{"formula": "RaIn2O4", "sg": "P21/m", "xc": "r²SCAN", "electron DOS mass m_de [m0]": 0.29, "effective density of states for electrons at T = 300 K [cm⁻³]": 3.9e+18, "spacing of the two lowest CBs [eV]": 2.08, "hole mass [m0]": 2.6, "valence band DOS mass [m0]": 5.3, "effective DOS N_v (T = 300 K) [cm⁻³]": 3e+20}
{"formula": "Cs3Y3ZrSe8", "sg": "R-3m", "xc": "r²SCAN+rVV10", "electron DOS mass m_de [m0]": 0.65, "effective density of states for electrons at T = 300 K [cm⁻³]": 1.3e+19, "spacing of the two lowest CBs [eV]": 0.19, "hole mass [m0]": 0.73, "valence band DOS mass [m0]": 1.8, "effective DOS N_v (T = 300 K) [cm⁻³]": 5.8e+19}
{"formula": "C17H12N2O", "sg": "P-1", "xc": "r²SCAN+rVV10", "electron DOS mass m_de [m0]": 9.6, "effective density of states for electrons at T = 300 K [cm⁻³]": 7.5e+20, "spacing of the two lowest CBs [eV]": 0.11, "hole mass [m0]": 3.1, "valence band DOS mass [m0]": 3.6, "effective DOS N_v (T = 300 K) [cm⁻³]": 1.7e+20}
{"formula": "VSeI", "sg": "I-4m2", "xc": "r²SCAN+rVV10", "electron DOS mass m_de [m0]": 11, "effective density of states for electrons at T = 300 K [cm⁻³]": 8.7e+20, "ΔE to next CB (same spin) [eV]": 0.03, "hole mass [m0]": 8.0, "valence band DOS mass [m0]": 11, "effective DOS N_v (T = 300 K) [cm⁻³]": 9.7e+20}
{"formula": "CaBeO2", "sg": "P3121", "xc": "r²SCAN", "electron DOS mass m_de [m0]": 1.3, "effective density of states for electrons at T = 300 K [cm⁻³]": 3.6e+19, "spacing of the two lowest CBs [eV]": 0.14, "hole mass [m0]": 3.2, "valence band DOS mass [m0]": 4.8, "effective DOS N_v (T = 300 K) [cm⁻³]": 2.6e+20}
{"formula": "NpZn3As3", "sg": "R-3", "xc": "r²SCAN", "electron DOS mass m_de [m0]": 0.86, "effective density of states for electrons at T = 300 K [cm⁻³]": 2e+19, "ΔE to next CB (same spin) [eV]": 0.18, "spin splitting between the conduction band edges [eV]": 0.21, "hole mass [m0]": 0.36, "valence band DOS mass [m0]": 0.49}
{"formula": "SrAgO2", "sg": "C2/m", "xc": "r²SCAN", "electron DOS mass m_de [m0]": 2.2, "effective density of states for electrons at T = 300 K [cm⁻³]": 8e+19, "spacing of the two lowest CBs [eV]": 2.46, "hole mass [m0]": 0.76, "valence band DOS mass [m0]": 2.7, "effective DOS N_v (T = 300 K) [cm⁻³]": 1.1e+20}
{"formula": "BaLaMgRuO6", "sg": "I-4", "xc": "r²SCAN", "electron DOS mass m_de [m0]": 2.5, "effective density of states for electrons at T = 300 K [cm⁻³]": 9.9e+19, "ΔE to next CB (same spin) [eV]": 0.26, "hole mass [m0]": 3.2, "valence band DOS mass [m0]": 3.3, "effective DOS N_v (T = 300 K) [cm⁻³]": 1.5e+20}
{"formula": "Rb2ThO3", "sg": "C2/m", "xc": "r²SCAN", "electron DOS mass m_de [m0]": 0.49, "effective density of states for electrons at T = 300 K [cm⁻³]": 8.6e+18, "spacing of the two lowest CBs [eV]": 1.33, "hole mass [m0]": 3.9, "valence band DOS mass [m0]": 8.3, "effective DOS N_v (T = 300 K) [cm⁻³]": 6e+20}
{"formula": "CdTaSbO6", "sg": "P-31c", "xc": "r²SCAN", "electron DOS mass m_de [m0]": 0.50, "effective density of states for electrons at T = 300 K [cm⁻³]": 8.8e+18, "spacing of the two lowest CBs [eV]": 0.14, "hole mass [m0]": 2.7, "valence band DOS mass [m0]": 5.8, "effective DOS N_v (T = 300 K) [cm⁻³]": 3.5e+20}
{"formula": "Fe3(SO4)2(OH)5·2H2O", "sg": "P1", "xc": "r²SCAN+U+rVV10", "electron DOS mass m_de [m0]": 20, "effective density of states for electrons at T = 300 K [cm⁻³]": 2.3e+21, "ΔE to next CB (same spin) [eV]": 0.08, "hole mass [m0]": 6.3, "in-plane hole effective mass [m0]": 4.8, "valence band DOS mass [m0]": 5.1}
{"formula": "TlC6OF5", "sg": "P-1", "xc": "r²SCAN+rVV10", "electron DOS mass m_de [m0]": 0.71, "effective density of states for electrons at T = 300 K [cm⁻³]": 1.5e+19, "spacing of the two lowest CBs [eV]": 0.47, "hole mass [m0]": 6.8, "valence band DOS mass [m0]": 4.9, "effective DOS N_v (T = 300 K) [cm⁻³]": 2.7e+20}
{"formula": "C13H19ClGeN2", "sg": "P-1", "xc": "r²SCAN+rVV10", "electron DOS mass m_de [m0]": 18, "effective density of states for electrons at T = 300 K [cm⁻³]": 1.9e+21, "spacing of the two lowest CBs [eV]": 0.09, "hole mass [m0]": 5.3, "valence band DOS mass [m0]": 4.7, "effective DOS N_v (T = 300 K) [cm⁻³]": 2.5e+20}
{"formula": "Cu3O2(BO3)", "sg": "P21/c", "xc": "r²SCAN", "electron DOS mass m_de [m0]": 7.9, "effective density of states for electrons at T = 300 K [cm⁻³]": 5.6e+20, "ΔE to next CB (same spin) [eV]": 0.19, "hole mass [m0]": 2.8, "valence band DOS mass [m0]": 3.5, "effective DOS N_v (T = 300 K) [cm⁻³]": 1.6e+20}
{"formula": "EuAsO2Cl", "sg": "P21/m", "xc": "r²SCAN", "electron DOS mass m_de [m0]": 2.1, "effective density of states for electrons at T = 300 K [cm⁻³]": 7.6e+19, "ΔE to next CB (same spin) [eV]": 0.28, "spin splitting between the conduction band edges [eV]": 0.07, "valence band DOS mass [m0]": 30, "effective DOS N_v (T = 300 K) [cm⁻³]": 4.1e+21}
{"formula": "BiSb3Te6", "sg": "P21/m", "xc": "r²SCAN+rVV10", "electron DOS mass m_de [m0]": 0.70, "effective density of states for electrons at T = 300 K [cm⁻³]": 1.5e+19, "spacing of the two lowest CBs [eV]": 0.10, "hole mass [m0]": 0.42, "valence band DOS mass [m0]": 0.85, "effective DOS N_v (T = 300 K) [cm⁻³]": 2e+19}